Q: What does rSCAN give for Ti$_2$ZnGa in P4/mmm ((001) in-plane biaxial strain of +2.4%)?
A: The density of states within about 0.2 eV of the Fermi level is 0.807 states/eV per atom, the mean Fermi velocity is 2.621 10⁵ m/s, the energy relative to the unstrained cell is 5.130 meV/atom and the mean in-plane stress, positive in tension is 2.411 GPa.

Q: What does vdW-DF2 give for Hf$_3$ZrP$_4$O$_2$ in Amm2?
A: The density of states within about 0.2 eV of the Fermi level is 0.151 states/eV per atom.

Task: estimate the rev-vdW-DF2 result for Zr2GeBiTe2 in P-4m2.
Answer: density of states within about 0.2 eV of the Fermi level 0.384 states/eV per atom

Task: estimate the DFT-PBEsol result for Ti$_2$PSn in P6$_3$/mmc.
Answer: density of states within about 0.2 eV of the Fermi level 0.800 states/eV per atom

Task: estimate the DFT-PBEsol result for Co$_2$Cu$_3$ in R$\bar{3}$m.
Answer: density of states within about 0.2 eV of the Fermi level 0.564 states/eV per atom, spin polarisation near the Fermi level -43.78 % and largest spin moment on one atom 1.572 μB

Task: estimate the DFT (r2SCAN) result for Gd$_2$Ni$_2$In in P4/mbm.
Answer: density of states within about 0.2 eV of the Fermi level 0.734 states/eV per atom, spin polarisation near the Fermi level 3.33 % and largest spin moment on one atom 7.138 μB

Q: What does r2SCAN-L give for MoPt$_2$Cu in I4/mmm?
A: The density of states within about 0.2 eV of the Fermi level is 0.815 states/eV per atom and the mean Fermi velocity is 3.065 10⁵ m/s.

Task: estimate the rev-vdW-DF2+SOC result for U2Ir2In in P4/mbm.
Answer: density of states within about 0.2 eV of the Fermi level 2.076 states/eV per atom, largest spin moment on one atom 0.464 μB and largest orbital moment on one atom, in size 0.825 μB

Q: What does hybrid DFT (HSE06) give for MgZrNi$_4$ in F$\bar{4}$3m?
A: The density of states within about 0.2 eV of the Fermi level is 0.420 states/eV per atom, the shear modulus (Hill average) is 69.95 GPa, the Young's modulus (Hill average) is 183.4 GPa, the elastic constant C11 is 230.4 GPa, the elastic constant C12 is 127.0 GPa and the elastic constant C44 is 85.66 GPa.

Task: estimate the DFT (r2SCAN) result for MgIrRhAl in F$\bar{4}$3m ((001) biaxial strain, ε$_∥$ = +3%, ε$_⊥$ = 0).
Answer: density of states within about 0.2 eV of the Fermi level 0.264 states/eV per atom, mean Fermi velocity 9.447 10⁵ m/s, energy relative to the unstrained cell 32.02 meV/atom and mean in-plane stress, positive in tension 11.64 GPa

Q: What does hybrid DFT (HSE06) give for Hf3Zr3Ta2N2 in Fmmm?
A: The density of states within about 0.2 eV of the Fermi level is 0.447 states/eV per atom.

Task: estimate the DFT (r2SCAN) result for Mo$_3$Sn in Pm$\bar{3}$n (cell parameters taken from Cr$_3$Sn).
Answer: density of states within about 0.2 eV of the Fermi level 0.370 states/eV per atom

Q: What does hybrid DFT (HSE06) give for Pd$_2$CuIn in P4/mmm?
A: The density of states within about 0.2 eV of the Fermi level is 0.167 states/eV per atom and the mean Fermi velocity is 6.931 10⁵ m/s.

Q: What does PBEsol+SOC give for Rh$_2$Pd$_2$SbAs in P4mm?
A: The density of states within about 0.2 eV of the Fermi level is 0.160 states/eV per atom.

Task: estimate the WC result for Li2MoF6 in P312 (-1.5% biaxial strain in the (0001) plane).
Answer: density of states within about 0.2 eV of the Fermi level 0.860 states/eV per atom, spin polarisation near the Fermi level 100 %, largest spin moment on one atom 1.554 μB, energy relative to the unstrained cell 1.413 meV/atom and mean in-plane stress, positive in tension -1.339 GPa

Task: estimate the MS1 result for CaYCo$_2$Si in Imm2.
Answer: density of states within about 0.2 eV of the Fermi level 0.515 states/eV per atom